Calculated properties

At the HSE06 level, an O vacancy in a stack of amorphous HfO2 between TiN(001) electrodes with 5.2 more O per nm² (2.1 Å from the electrode's outer plane at interface 2, at a site bonded to 2 Hf + 1 Ti, 8.6×10¹³ per cm²) (remark: one site in one model; includes another atom's leaving its site; includes a wider rearrangement of the stack; not checked against measurements) shows a defect formation energy, E_F set by the metal electrode, μ from the total energy of the O2 molecule of 4.49 eV, an E(O in the electrode on an inner N site, that N displaced towards or into the interface) − E(O at this site) of 5.16 eV and an O transfer energy from this site to the nearer interface (negative = favourable) of 3.00 eV.